DFT results

According to LAK on r²SCAN geometries, Ta-doped InGaZnO<sub>4</sub> (R3m, 11.1% of Zn sites substituted, 1.4×10²¹ cm⁻³) (crystal with Ga and Zn in separate layers, periodic array of neutral dopants, at the undoped r2SCAN lattice, site symmetry m, no spin-orbit coupling) (remark: not checked against measurements; another form is close in energy, and other methods may prefer it) has a height of the Fermi level above the conduction band bottom in the undoped crystal with the same free-electron density and a uniform neutralising background of 1.854 eV.
According to r²SCAN+rVV10, an F atom (bonded to C; one of 6 alike) of intact adsorbed hexafluoroacetylacetone (enol) on amorphous Al<sub>2</sub>O<sub>3</sub> surface at a coverage of 7.2 F atoms per nm² (coverage 0.90 per nm²) (remark: one small patch, and a learned potential made the glass; the surface is metastable, as it has a lower form) has a bonded F–C distance of 1.33 Å and a z coordinate relative to the highest non-hydrogen atom of the slab without adsorbate of 2.5 Å.
At the LAK ΔSCF on r²SCAN geometries level, a Zn atom (neighbours O at 1.98, 1.99 and 2.01 Å; H at 1.76 Å; nearest metal Zn at 2.96 Å; 1.76 Å from the defect) at an O vacancy holding two H (charge +2; as one H on metal and a hydroxyl; the missing O was bonded to 1 In and 3 Zn; nearest metals Zn at 1.9 Å, Zn at 2.0 Å, In at 2.2 Å, Zn at 2.2 Å and Zn at 2.8 Å) in amorphous In-Zn-O with In:Zn = 1:2 (remark: not checked against measurements; a learned potential made the glass; without the cell's charged background, about 0.2 eV higher per unit of positive charge) shows a Zn 2p BE shift vs. mean Zn BE of the defect-free film of 0.61 eV.
At the r²SCAN level, ScN (space group Fm-3m) (in tension along [110], other stresses relaxed) (remark: past the first instability in r2SCAN) shows a min. phonon freq. (7.5% tensile strain, small-supercell q-points, excl. Γ acoustic modes, imaginary if < 0) of -1.69 THz, a min. phonon freq. (10% tensile strain, small-supercell q-points, excl. Γ acoustic modes, imaginary if < 0) of -4.23 THz, a min. phonon freq. (15% tensile strain, small-supercell q-points, excl. Γ acoustic modes, imaginary if < 0) of -6.22 THz and a min. phonon freq. (22.5% tensile strain, small-supercell q-points, excl. Γ acoustic modes, imaginary if < 0) of -9.30 THz.